| compound | case | method | remark | initial-state ΔE_B(C 1s) w.r.t. perfect crystal (avg. of 3 atoms at r = 2.1 Å from defect center, lower-valued of 2 site types at this r) [eV] | initial-state C 1s core-level binding energy shift relative to the pristine crystal for an atom 2.1 Å from the defect center (higher value of 2 inequivalent site types at that distance) [eV] |
|---|---|---|---|---|---|
| 4H-silicon carbide | In_Si defect, 4H polytype, -1 charge state, Si site with 4 C neighbors at 1.89–1.90 Å | r²SCAN | such values missed their lab check | -0.97 | -0.91 |